DFT results

We ran r2SCAN on Zr4Te5S in C2/m, #12 (biaxial ε_∥ = -3%, (010) plane) and found that its volume is 25.7 A^3/atom.
We ran PBEsol on CdCuNaS2 in P3m1, #156 (external pressure of 6 GPa) and found that its volume is 17.7 A^3/atom.
We ran PBEsol on In3As2Sb in Immm, #71 (biaxial ε_∥ = +2%, (001) plane) and found that its volume is 24.7 A^3/atom.
When VAu5Ag2 in I4/mmm is calculated with PBEsol, the volume is 16.6 A^3/atom.